First-principles data

Q: What does r²SCAN give for the La-Zn-Al compound La2Zn3Al5 (P-4m2, no. 115)?
A: The mean Bader basin volume V_Bader of La is 23.4 Å³, the mean Bader basin volume V_Bader of Zn is 21.1 Å³ and the mean Bader basin volume V_Bader of Al is 18.3 Å³.

Task: estimate the r²SCAN result for calcium rhodium germanide (CaRh2Ge) (P6_3/mmc, no. 194).
Answer: mean Bader basin volume V_Bader of Ca 13.2 Å³, mean Bader basin volume V_Bader of Rh 20.5 Å³ and mean Bader basin volume V_Bader of Ge 15.2 Å³

Q: What does r2SCAN+U+rVV10 give for sodium strontium manganese bromide (NaSrMnBr5) (C2/c, no. 15)?
A: The mean Bader basin volume V_Bader of Na is 11.4 Å³, the mean Bader basin volume V_Bader of Sr is 19.6 Å³, the mean Bader basin volume V_Bader of Mn is 15.2 Å³ and the mean Bader basin volume V_Bader of Br is 44.6 Å³.

Task: estimate the r²SCAN result for zinc rhodium oxide (Zn3Rh3O8) (R-3m, no. 166).
Answer: mean Bader basin volume V_Bader of Zn 10.1 Å³, mean Bader basin volume V_Bader of Rh 11.3 Å³ and mean Bader basin volume V_Bader of O 11.1 Å³

Task: estimate the r²SCAN result for the La-Mg-Ir compound LaMgIr4 (F-43m, no. 216).
Answer: mean Bader basin volume V_Bader of La 18.6 Å³, mean Bader basin volume V_Bader of Mg 6.2 Å³ and mean Bader basin volume V_Bader of Ir 20.6 Å³

Task: estimate the r²SCAN result for CrNiPt (Imm2).
Answer: mean Bader basin volume V_Bader of Cr 9.9 Å³, mean Bader basin volume V_Bader of Ni 11.4 Å³ and mean Bader basin volume V_Bader of Pt 17.7 Å³

Task: estimate the r2SCAN+U result for barium ytterbium cobalt oxide (BaYbCo4O7) (Cc, no. 9).
Answer: mean Bader basin volume V_Bader of Ba 24.3 Å³, mean Bader basin volume V_Bader of Yb 12.3 Å³, mean Bader basin volume V_Bader of Co 10.5 Å³ and mean Bader basin volume V_Bader of O 13.7 Å³

Q: What does r²SCAN give for the Ti-Mn-Co compound Ti4Mn3Co (P4/mmm, no. 123)?
A: The mean Bader basin volume V_Bader of Ti is 10.1 Å³, the mean Bader basin volume V_Bader of Mn is 16.7 Å³ and the mean Bader basin volume V_Bader of Co is 16.8 Å³.

Task: estimate the r²SCAN result for the Ta-Mo compound Ta2Mo (I4/mmm, no. 139).
Answer: mean Bader basin volume V_Bader of Ta 16.8 Å³ and mean Bader basin volume V_Bader of Mo 17.8 Å³

Q: What does r²SCAN give for Pr2WC2 (P42/mnm)?
A: The mean Bader basin volume V_Bader of Pr is 21.2 Å³, the mean Bader basin volume V_Bader of W is 18.5 Å³ and the mean Bader basin volume V_Bader of C is 14.4 Å³.

Task: estimate the r²SCAN result for the La-Cu-Au-Sn compound La2Cu4AuSn3 (P-4m2, no. 115).
Answer: mean Bader basin volume V_Bader of La 23.0 Å³, mean Bader basin volume V_Bader of Cu 16.3 Å³, mean Bader basin volume V_Bader of Au 24.2 Å³ and mean Bader basin volume V_Bader of Sn 24.6 Å³

Task: estimate the r2SCAN+rVV10 result for Cr2SnTe4 (Fd-3m).
Answer: mean Bader basin volume V_Bader of Cr 13.1 Å³, mean Bader basin volume V_Bader of Sn 31.0 Å³ and mean Bader basin volume V_Bader of Te 37.9 Å³

Task: estimate the r²SCAN result for silver platinum oxide (Ag2PtO4) (C2/m, no. 12).
Answer: mean Bader basin volume V_Bader of Ag 16.9 Å³, mean Bader basin volume V_Bader of Pt 11.8 Å³ and mean Bader basin volume V_Bader of O 11.2 Å³

Q: What does r2SCAN+rVV10 give for Cu3NbTe2Se2 (Cmm2, no. 35)?
A: The mean Bader basin volume V_Bader of Cu is 15.4 Å³, the mean Bader basin volume V_Bader of Nb is 14.9 Å³, the mean Bader basin volume V_Bader of Te is 35.4 Å³ and the mean Bader basin volume V_Bader of Se is 29.7 Å³.

Task: estimate the r²SCAN result for the Y-Ni-In compound YNiIn2 (Cmcm, no. 63).
Answer: mean Bader basin volume V_Bader of Y 16.7 Å³, mean Bader basin volume V_Bader of Ni 18.0 Å³ and mean Bader basin volume V_Bader of In 23.8 Å³

Task: estimate the r²SCAN result for strontium cobalt gold nitride (Sr2CoAuN) (P4/mmm, no. 123).
Answer: mean Bader basin volume V_Bader of Sr 18.3 Å³, mean Bader basin volume V_Bader of Co 18.9 Å³, mean Bader basin volume V_Bader of Au 34.1 Å³ and mean Bader basin volume V_Bader of N 14.6 Å³

Task: estimate the r²SCAN result for the Y-Mg-Pd compound YMg4Pd (Pmma, no. 51).
Answer: mean Bader basin volume V_Bader of Y 22.0 Å³, mean Bader basin volume V_Bader of Mg 14.5 Å³ and mean Bader basin volume V_Bader of Pd 51.8 Å³

Task: estimate the r²SCAN result for cesium hexafluoroplatinate(IV) (Fm-3m, no. 225).
Answer: mean Bader basin volume V_Bader of Cs 34.8 Å³, mean Bader basin volume V_Bader of Pt 11.9 Å³ and mean Bader basin volume V_Bader of F 15.8 Å³

Task: estimate the r²SCAN result for La2TaMoN5 (P21).
Answer: mean Bader basin volume V_Bader of La 18.3 Å³, mean Bader basin volume V_Bader of Ta 11.2 Å³, mean Bader basin volume V_Bader of Mo 12.1 Å³ and mean Bader basin volume V_Bader of N 13.7 Å³

Q: What does r²SCAN give for ErMnNi4 (F-43m)?
A: The mean Bader basin volume V_Bader of Er is 13.8 Å³, the mean Bader basin volume V_Bader of Mn is 13.1 Å³ and the mean Bader basin volume V_Bader of Ni is 13.3 Å³.

Task: estimate the r²SCAN result for Rb2CrTe3O12 (R-3m, no. 166).
Answer: mean Bader basin volume V_Bader of Rb 26.9 Å³, mean Bader basin volume V_Bader of Cr 6.7 Å³, mean Bader basin volume V_Bader of Te 8.4 Å³ and mean Bader basin volume V_Bader of O 14.0 Å³

Task: estimate the r²SCAN result for Ti2PdAu (P4/mmm).
Answer: mean Bader basin volume V_Bader of Ti 11.0 Å³, mean Bader basin volume V_Bader of Pd 19.7 Å³ and mean Bader basin volume V_Bader of Au 22.6 Å³

Task: estimate the r2SCAN+rVV10 result for C14H8N2O2 (P21/c).
Answer: mean Bader basin volume V_Bader of C 9.8 Å³, mean Bader basin volume V_Bader of H 6.5 Å³, mean Bader basin volume V_Bader of O 14.5 Å³ and mean Bader basin volume V_Bader of N 16.5 Å³

Q: What does r²SCAN give for the Co-Rh-Ga compound CoRh5Ga4 (P4/mmm, no. 123)?
A: The mean Bader basin volume V_Bader of Co is 10.5 Å³, the mean Bader basin volume V_Bader of Rh is 16.2 Å³ and the mean Bader basin volume V_Bader of Ga is 10.7 Å³.